Simulation summary

Q: What does PBEsol on HSE06 geometries give for the model's 2 Ga atoms bonded to three As and one H in the GaAs in a stack of HfO2 on (110)-oriented GaAs (remark: atoms' shifts narrowly missed their lab check; one small model of the interface)?
A: The mean initial-state Ga 2p binding energy shift relative to the average in the GaAs interior is -0.42 eV, the lower end of the range of initial-state Ga 2p binding energy shifts from the average line inside the GaAs is -0.53 eV and the highest initial-state Ga 2p core-level shift with respect to the mean in the GaAs interior is -0.30 eV.